Computed values

compound  space group  method  remark  largest atom-resolved magnetic moment [μ_B]  saturation magnetisation μ_0M_s [T]  absolute DOS spin polarization at EF [%]  energy change from FM to the most stable non-FM ordering [meV per magnetic atom]
TlSnF6  R-3  DFT (r2SCAN)  -  0.22  0.00  0.00  -26
Na3Pt2  R-3c  DFT (r2SCAN)  the magnetic order is undecided  0.22  0.00  0.00  -3